Computed values

PBEsol predicts that orthorhombic Ba3B2As4 (space group P212121) has a formation energy per atom of -0.56 eV atom⁻¹.

LDA gives NaNCO (space group R3m) (+1.6% uniaxial strain along [0001]) an E_strain of 0.928 meV/atom and a tension-positive uniaxial stress of 1.498 GPa.